LaCoSn5 in P4/mmm, no. 123; r2SCAN; density of states at the Fermi level with spin-orbit coupling: 0.41 per eV per atom
Ca2AgAu7 in P-4m2; r2SCAN; density of states at the Fermi level with spin-orbit coupling: 0.42 per eV per atom
CaPt2Ga4 in Pnma, no. 62; r2SCAN; density of states at the Fermi level with spin-orbit coupling: 0.37 per eV per atom
CuAuZn2 in I-4m2, no. 119; r2SCAN; density of states at the Fermi level with spin-orbit coupling: 0.21 per eV per atom
Au3In2Ga in C2/c, no. 15; r2SCAN; density of states at the Fermi level with spin-orbit coupling: 0.39 per eV per atom
SrIr6In12 in R-3m, no. 166; r2SCAN; density of states at the Fermi level with spin-orbit coupling: 0.36 per eV per atom
Fe2Pd5Au2 in C2/m, no. 12; r2SCAN; density of states at the Fermi level with spin-orbit coupling: 0.57 per eV per atom
Ir5In3 in Cmmm, no. 65; r2SCAN; density of states at the Fermi level with spin-orbit coupling: 0.76 per eV per atom
Mg4RhPtIn2 in P-6m2, no. 187; r2SCAN; density of states at the Fermi level with spin-orbit coupling: 0.48 per eV per atom
Ba3ScSn2O9 in P-3m1; r2SCAN; density of states at the Fermi level with spin-orbit coupling: 0.42 per eV per atom
MgRh2Pt8 in C2/m, no. 12; r2SCAN; density of states at the Fermi level with spin-orbit coupling: 1.25 per eV per atom; atomisation energy per atom including spin-orbit effects: 5.07 eV atom⁻¹
Cu2HfSi in Cmcm, no. 63; r2SCAN; density of states at the Fermi level with spin-orbit coupling: 0.31 per eV per atom; atomisation energy per atom including spin-orbit effects: 5.02 eV atom⁻¹